Calculated properties

amorphous SiO2 with 4.1 OH per nm², reaction [C2H3O2]* + AlMe3 → Me* + [C2H3O2]AlMe2 (AlMe3 = trimethylaluminium) at a full inhibitor layer of acetic acid (bound by AcOH + OH* → C2H3O2* + H2O; 3.4 per nm²), 1.45 nm² cell
functional: HSE06-D3(BJ)//r²SCAN+rVV10
remark: not checked against measurements; from a constrained structure, not a true saddle; one patch of a glass that a learned potential made; the slab has a lower form
transition-state energy (relative to the separated reactants): 0.01 eV
activation barrier (from the adsorbed state): 1.19 eV